Simulation summary

Ba5CrN5 (11-1) in C2/m, outermost layer N, subsurface 2 Ba by r2SCAN+rVV10 -> specific surface energy 0.7 J m⁻²
MgHfZrPd (100) in P4mm, outermost layer a half-occupied layer of ZrPd, subsurface MgHf by r²SCAN -> specific surface energy 1.8 J m⁻²
Y3GaS (001) in Cmcm, outermost layer a half-occupied layer of YGa, subsurface Y by r2SCAN+rVV10 -> specific surface energy 1.3 J m⁻²
LiEu2(CN2)Br3 (100) in Fd-3m, outermost layer a half-occupied layer of Br, subsurface Br by r²SCAN -> specific surface energy 0.4 J m⁻²
BaAl2Si2 in I4/mmm, (101) surface, ending in Si over Al by r²SCAN -> specific surface energy 0.8 J m⁻²
B11 TiAu (100) in P4/nmm, outermost layer a half-occupied layer of TiAu, subsurface TiAu by r²SCAN -> specific surface energy 2.0 J m⁻²
SO3 in P21/c, (100) surface, ending in half a plane of O over half a plane of S, half a plane of O, half a plane of S, half a plane of O and 2 O by r2SCAN+rVV10 -> specific surface energy 0.2 J m⁻²
Y3Si2O8Cl in Pnma, (010) surface, ending in O over YO by r²SCAN -> specific surface energy 1.1 J m⁻²
wolframite-type indium vanadate (001), outermost layer O, subsurface O by r²SCAN -> specific surface energy 1.1 J m⁻²
Hf2NbIn (101) in P4/mmm, outermost layer a half-occupied layer of Nb, subsurface Hf by r²SCAN -> specific surface energy 2.0 J m⁻²
CaZn3F8 (010) in Cm, outermost layer CaZn3F8, subsurface CaZn3F8 by r²SCAN -> specific surface energy 0.5 J m⁻²
vacancy-ordered double perovskite Cs2TeCl6 in Fm-3m, (110) surface, ending in half a plane of Cl over Cs2TeCl2 by r2SCAN+rVV10 -> specific surface energy 0.2 J m⁻²